{"compound": "vacant O site near the boundary between Al2O3 and Al0.25Ga0.75N(0001)", "system": "1.1 Å into the amorphous Al2O3 from interface 2, the N face, (000-1), of Al0.25Ga0.75N against Al2O3, at a site bonded to 3 Al", "method": "r2SCAN meta-GGA", "remark": "one site in one model; one charge is only metastable; the glass itself may hold the carrier; the defect moves or rebonds away from this site; the same calculation in HSE06 missed its lab check", "0/-1 trap level above the Al0.25Ga0.75N valence band edge [eV]": 3.31}